At the hybrid DFT (HSE06) level, NdNiB5O10 (space group P2_1/c, no. 14) (remark: 4f levels left out) shows a calculated bandgap energy of 5.22 eV.

According to DFT (r2SCAN), CeRhCd (space group P-62m, no. 189) has a calculated bandgap energy of 0.00 eV.

According to DD-r2SCANH with spin-orbit coupling, KLi2PTe4 (space group I-42m, no. 121) has a calculated bandgap energy of 1.11 eV.

At the r2SCAN+U+rVV10 level, CaNi4O8 (space group R-3m, no. 166) shows a calculated bandgap energy of 0.59 eV.